DFT results

Ru₂BaC₂ (I4/mmm), in the BaFe₂C₂ lattice; AM05; lowest Γ-point phonon frequency excluding acoustic modes (imaginary reported as negative) 105.3 1/cm